Simulation summary

When the (Zn<sub>Si</sub> + Zn<sub>Si</sub>) complex in diamond cubic Si in Fd-3m, #227 (charge +1, spin 1/2, about C2h symmetry, nucleus: Si with 3 Si at 2.34 to 2.36 Å and 1 Zn at 2.37 Å, with the most spin, mean of 2 alike) is calculated with HSE06 (remark: probably depends on the cell's size; sensitive to the k-mesh; the isotropic part lacks core polarization), the ²⁹Si HFC A<sub>xx</sub> (principal value of smallest magnitude) is -15.9 MHz, the ²⁹Si principal hyperfine coupling constant (intermediate in magnitude) is -16.2 MHz and the largest-magnitude principal component of A(²⁹Si) is -61.6 MHz.